TiCoAl in Cmcm, (001) surface, 8.0 Å film
functional: HSE12s
E_vac − EF: 4.23 eV